DFT results

Task: estimate the PBEsol result for the FeVSb (11-20) surface (P6_3/mmc) (8.7 Å thin film) (remark: doubtful).
Answer: E_surf 1.2 J m⁻²